Simulation summary

r²SCAN+rVV10 gives C13H12Br2N4OPb (P-1) an in-plane m_e* of 2.9 m₀, a density-of-states mass of conduction electrons of 5.2 m₀, a CB effective density of states at 300 K of 3e+20 per cm³, a CB1–CB2 separation of 0.02 eV, an effective mass of a hole (m*_h) of 5.0 m₀ and an intralayer hole effective mass of 7.5 m₀.
r²SCAN+rVV10 gives Ta2MnS6 (P-1) an in-plane m_e* of 0.97 m₀, a density-of-states mass of conduction electrons of 2.0 m₀, a CB effective density of states at 300 K of 7.3e+19 per cm³, an energy separation to the next conduction band of the same spin of 0.08 eV, an effective mass of a hole (m*_h) of 2.0 m₀ and an intralayer hole effective mass of 1.4 m₀.
r²SCAN+rVV10 gives ThPb2F8 (C2/m) an in-plane m_e* of 0.83 m₀, a density-of-states mass of conduction electrons of 1.5 m₀, a CB effective density of states at 300 K of 4.8e+19 per cm³, a CB1–CB2 separation of 0.37 eV, an effective mass of a hole (m*_h) of 4.6 m₀ and an intralayer hole effective mass of 4.3 m₀.
r²SCAN+rVV10 gives IrGaS3 (P2_1/m) an in-plane m_e* of 0.87 m₀, a density-of-states mass of conduction electrons of 1.5 m₀, a CB effective density of states at 300 K of 4.7e+19 per cm³, a CB1–CB2 separation of 0.80 eV, an effective mass of a hole (m*_h) of 1.3 m₀ and an intralayer hole effective mass of 1.3 m₀.
r²SCAN+rVV10 gives NbOBr2 (C2) an in-plane m_e* of 0.69 m₀, a density-of-states mass of conduction electrons of 1.7 m₀, a CB effective density of states at 300 K of 5.6e+19 per cm³, a CB1–CB2 separation of 0.31 eV, an effective mass of a hole (m*_h) of 7.5 m₀ and an intralayer hole effective mass of 8.5 m₀.
r²SCAN+rVV10 predicts that MnN2O2 (P2_1/m) has an in-plane m_e* of 7.0 m₀, a density-of-states mass of conduction electrons of 12 m₀, a CB effective density of states at 300 K of 1.1e+21 per cm³, an energy separation to the next conduction band of the same spin of 0.00 eV, an effective mass of a hole (m*_h) of 9.4 m₀ and an intralayer hole effective mass of 6.2 m₀.
r²SCAN+U+rVV10 gives VO(SeO3)·H2O (P-1) an in-plane m_e* of 2.9 m₀, a density-of-states mass of conduction electrons of 6.6 m₀, a CB effective density of states at 300 K of 4.2e+20 per cm³, an energy separation to the next conduction band of the same spin of 0.08 eV, an effective mass of a hole (m*_h) of 46 m₀ and an intralayer hole effective mass of 32 m₀.
r²SCAN+rVV10 gives CrInS3 (Cmc2_1) an in-plane m_e* of 8.9 m₀, a density-of-states mass of conduction electrons of 9.0 m₀, a CB effective density of states at 300 K of 6.8e+20 per cm³, an energy separation to the next conduction band of the same spin of 0.17 eV, an effective mass of a hole (m*_h) of 0.80 m₀ and an intralayer hole effective mass of 1.6 m₀.
r²SCAN+rVV10 gives AsO2 (P-1) an in-plane m_e* of 1.2 m₀, a density-of-states mass of conduction electrons of 2.0 m₀, a CB effective density of states at 300 K of 7e+19 per cm³, a CB1–CB2 separation of 0.52 eV, an effective mass of a hole (m*_h) of 2.4 m₀ and an intralayer hole effective mass of 2.5 m₀.
r²SCAN+rVV10 predicts that InScTe3 (Cmc2_1) has an in-plane m_e* of 0.35 m₀, a density-of-states mass of conduction electrons of 2.2 m₀, a CB effective density of states at 300 K of 8.3e+19 per cm³, a CB1–CB2 separation of 0.00 eV, an effective mass of a hole (m*_h) of 0.55 m₀ and an intralayer hole effective mass of 0.70 m₀.
r²SCAN+rVV10 gives C12H10O2PbS2 (P21/c) an in-plane m_e* of 0.48 m₀, a density-of-states mass of conduction electrons of 1.1 m₀, a CB effective density of states at 300 K of 3e+19 per cm³, a CB1–CB2 separation of 0.38 eV, an effective mass of a hole (m*_h) of 1.6 m₀ and an intralayer hole effective mass of 1.1 m₀.
r²SCAN+rVV10 gives Rh2SeSBr2 (Cm) an in-plane m_e* of 0.38 m₀, a density-of-states mass of conduction electrons of 0.66 m₀, a CB effective density of states at 300 K of 1.3e+19 per cm³, a CB1–CB2 separation of 0.62 eV, an effective mass of a hole (m*_h) of 1.5 m₀ and an intralayer hole effective mass of 1.5 m₀.
Measurements on In2Te3 (α (ordered, low-temperature), F-43m) find a hole mass of 1.1 m_e (approximate, from transport in intrinsic region). r²SCAN+rVV10 gives In2Te3 (C2/m) an in-plane m_e* of 0.24 m₀, a density-of-states mass of conduction electrons of 1.3 m₀, a CB effective density of states at 300 K of 3.8e+19 per cm³, a CB1–CB2 separation of 0.05 eV, an effective mass of a hole (m*_h) of 0.52 m₀ and an intralayer hole effective mass of 0.41 m₀.
r²SCAN+rVV10 predicts that ordered HgI1.5Cl0.5 (Pmm2) has an in-plane m_e* of 0.22 m₀, a density-of-states mass of conduction electrons of 0.22 m₀, a CB effective density of states at 300 K of 2.7e+18 per cm³, a CB1–CB2 separation of 1.28 eV, an effective mass of a hole (m*_h) of 0.90 m₀ and an intralayer hole effective mass of 0.69 m₀.
r²SCAN+rVV10 predicts that CaSb2O4 (C2/m) has an in-plane m_e* of 0.79 m₀, a density-of-states mass of conduction electrons of 2.1 m₀, a CB effective density of states at 300 K of 7.8e+19 per cm³, a CB1–CB2 separation of 0.06 eV, an effective mass of a hole (m*_h) of 1.4 m₀ and an intralayer hole effective mass of 1.1 m₀.
r²SCAN+rVV10 predicts that In2ZnCl8 (C2/m) has an in-plane m_e* of 0.46 m₀, a density-of-states mass of conduction electrons of 0.47 m₀, a CB effective density of states at 300 K of 8e+18 per cm³, a CB1–CB2 separation of 0.84 eV, an effective mass of a hole (m*_h) of 3.6 m₀ and an intralayer hole effective mass of 5.0 m₀.